LDA predicts that Ga₂Pb (No. 139) (remark: doubtful: it includes the strain energy of another functional's geometry) has a formation energy of 0.1 eV/atom.

HISS gives VZrHf₂N₄ (No. 47) (P = 3 GPa) a magnetic moment of 0.3 μB/atom.

PBEsol gives Mn2Fe3Co5 (P4/mmm) (at 6 GPa) a change in volume of -2.484 %.

HSE06 gives PbBa₂O₂S₂ (No. 11) (same cell size and shape as Ba₂GeO₂S₂) a theoretical band gap of 2.0 eV.

SCAN+rVV10 gives CrHfF6 (I4/mmm) (spins alternating (110) planes) (remark: doubtful: it includes the strain energy of another functional's geometry) an energy relative to the ferromagnetic start of -6.71 meV per Cr atom.

PBEsol gives Ga₂Fe₃Cr₃ (No. 47) (remark: doubtful) a density of states within about 0.2 eV of the Fermi level of 0.831 states/eV per atom, a spin polarisation near the Fermi level of -6.30 % and a largest spin moment on one atom of 2.028 μB.

HSE06+BSE predicts that CsKTeF6 (P312) has a binding energy of the lowest direct exciton of 2.188 eV, an energy of the lowest bright exciton of 3.224 eV, an onset of strong absorption (10 per μm) of 3.160 eV, a reflectance at 589 nm of 5.449 % and a refractive index at 589 nm of 1.609.

r²SCAN predicts that Ba4CuAgAu2O8 (I4/mmm) (at 7.5 GPa) has a change in volume of -7.916 %.

PBEsol gives CoFeTi₂ (No. 123) a bulk modulus of 189 GPa.

rev-vdW-DF2 gives Al₂Ca₂S₂Se₃ (No. 164) an electron effective mass of 0.21 m_e.

r2SCAN-L gives BaGe₇P₁₀ (No. 1) (remark: doubtful) a hole mass (harmonic mean over directions) of 0.731 m_e.

SevenNet-l3i5 (machine-learned potential) gives AlCo₄Ti₅ (No. 123) a volume of 14 Å³/atom.

LDA (VWN) predicts that HfCuGa (P-62m) has a theoretical band gap of 0.0 eV.

LDA predicts that Cs2Zn2BiP (P-6m2) has a reflectance at 589 nm of 36.28 %, a refractive index at 589 nm of 3.438, an extinction coefficient at 589 nm of 1.373, a refractive index at 193 nm of 1.164 and an extinction coefficient at 193 nm of 1.554.

PBEsol gives Ga₂Ca₃O₆ (No. 139) (+2% strain along [100], no Poisson relaxation) an onset of strong absorption (10 per μm) of 4.197 eV, a reflectance at 589 nm of 13.92 %, a refractive index at 589 nm of 2.190, an extinction coefficient at 589 nm of 0.001, a refractive index at 193 nm of 2.594 and an extinction coefficient at 193 nm of 0.916.

LDA gives GaHgMn₄C₂ (No. 187) a magnetic moment of 1.0 μB/atom.